DFT results

We ran the study of a defect (r2SCAN+rVV10, against HSE06's band edges) on H in an interstitial position in ZnCu2SiTe4 [I-4] and found that its defect formation energy at mid-gap under the most favorable growth conditions is 1.52 eV.

When H in an interstitial position in Ca3BiI3 (calcium bismuth iodide) [P21/m] is calculated with the study of a defect (r2SCAN+rVV10, against HSE06's band edges, with one trapped carrier's self-interaction removed), the defect formation energy at mid-gap under the most favorable growth conditions is 1.33 eV.

When H in an interstitial position in HgBeTe2 (mercury beryllium telluride) [I-42d] is calculated with the study of a defect (r2SCAN, against HSE06's band edges), the defect formation energy at mid-gap under the most favorable growth conditions is 1.97 eV.

When Mg replacing Ga in Ga4Zn3Ge3N10 [P1] is calculated with the study of a defect (r2SCAN, against HSE06's band edges, with one trapped carrier's self-interaction removed), the defect formation energy at mid-gap under the most favorable growth conditions is 1.13 eV.

We ran the study of a defect (r2SCAN, against HSE06's band edges) on H in an interstitial position in AlCdSbTe [R3m] and found that its defect formation energy at mid-gap under the most favorable growth conditions is 1.76 eV.

We ran the study of a defect (r2SCAN, against HSE06's band edges, with one trapped carrier's self-interaction removed) on Cl in an interstitial position in orthorhombic SnSrO3 [Pnma] and found that its defect formation energy at mid-gap under the most favorable growth conditions is 5.45 eV and its interstitial incorporation energy of chlorine from its elemental phase, with the Fermi level at the centre of the band gap is 4.02 eV.

We ran the study of a defect (r2SCAN+rVV10, against HSE06's band edges) on S replacing Cl in HfW3Cl10 (hafnium tungsten chloride) [C2/m] and found that its defect formation energy at mid-gap under the most favorable growth conditions is 0.45 eV.

When Ni replacing Cu in Cu2SiTe2Se [Cmc21] is calculated with the study of a defect (r2SCAN, against HSE06's band edges), the defect formation energy at mid-gap under the most favorable growth conditions is 1.01 eV.

When Ni in an interstitial position in Ba2SrWO6 (barium strontium tungsten oxide) [C2/m] is calculated with the study of a defect (r2SCAN, against HSE06's band edges), the defect formation energy at mid-gap under the most favorable growth conditions is 1.39 eV and the interstitial incorporation energy of nickel from its elemental phase, with the Fermi level at the centre of the band gap is 1.39 eV.

We ran the study of a defect (r2SCAN, against HSE06's band edges) on H in an interstitial position in InYPb2Ca2Te6 [C2/m] and found that its defect formation energy at mid-gap under the most favorable growth conditions is 1.14 eV.

We ran the study of a defect (r2SCAN+rVV10, against HSE06's band edges) on H in an interstitial position in HgZnBe2Te4 (mercury zinc beryllium telluride) [P2221] and found that its defect formation energy at mid-gap under the most favorable growth conditions is 1.85 eV.

When H in an interstitial position in chalcopyrite BeSiAs2 [I-42d] is calculated with the study of a defect (r2SCAN, against HSE06's band edges), the defect formation energy at mid-gap under the most favorable growth conditions is 2.17 eV.

We ran the study of a defect (r2SCAN, against HSE06's band edges) on Ag replacing Sr in Sr6O5S [C2/m] and found that its defect formation energy at mid-gap under the most favorable growth conditions is 0.87 eV.

We ran the study of a defect (r2SCAN, against HSE06's band edges) on Cu in an interstitial position in ThSiO4 [I41/a] and found that its defect formation energy at mid-gap under the most favorable growth conditions is 3.24 eV and its interstitial incorporation energy of copper from its elemental phase, with the Fermi level at the centre of the band gap is 3.24 eV.

We ran the study of a defect (r2SCAN+rVV10, against HSE06's band edges) on P replacing S in Mg9W12O2H2S24Cl16 [P3] and found that its defect formation energy at mid-gap under the most favorable growth conditions is 4.84 eV.

We ran the study of a defect (r2SCAN, against HSE06's band edges) on H in an interstitial position in Al28SiC20 [R-3] and found that its defect formation energy at mid-gap under the most favorable growth conditions is 1.23 eV.

When H in an interstitial position in Na3PoF [Pm-3m] is calculated with the study of a defect (r2SCAN+rVV10, against HSE06's band edges, with one trapped carrier's self-interaction removed), the defect formation energy at mid-gap under the most favorable growth conditions is 1.92 eV.

We ran the study of a defect (r2SCAN, against HSE06's band edges, with one trapped carrier's self-interaction removed) on Cs replacing Ba in B1 BaO and found that its defect formation energy at mid-gap under the most favorable growth conditions is -0.10 eV.

We ran the study of a defect (r2SCAN+rVV10, against HSE06's band edges) on H in an interstitial position in rhombohedral Sb2Se3 and found that its defect formation energy at mid-gap under the most favorable growth conditions is 1.34 eV.

When interstitial H in In2Si2O7 [C2/m] is calculated with the study of a defect (r2SCAN, against HSE06's band edges, with one trapped carrier's self-interaction removed), the defect formation energy at mid-gap under the most favorable growth conditions is 0.18 eV.

When Sb replacing Te in BeTe (beryllium telluride) [F-43m] is calculated with the study of a defect (r2SCAN+rVV10, against HSE06's band edges, with one trapped carrier's self-interaction removed), the defect formation energy at mid-gap under the most favorable growth conditions is 0.43 eV.

When In replacing Sn in SnIrBr5 (tin iridium bromide) [P21] is calculated with the study of a defect (r2SCAN+rVV10, against HSE06's band edges), the defect formation energy at mid-gap under the most favorable growth conditions is 1.21 eV.

We ran the study of a defect (r2SCAN, against HSE06's band edges) on H in an interstitial position in LiCu3I4 (lithium copper iodide) [Pnma] and found that its defect formation energy at mid-gap under the most favorable growth conditions is 1.23 eV.

We ran the study of a defect (r2SCAN+rVV10, against HSE06's band edges) on H in an interstitial position in AsSe2 [C2] and found that its defect formation energy at mid-gap under the most favorable growth conditions is 1.48 eV.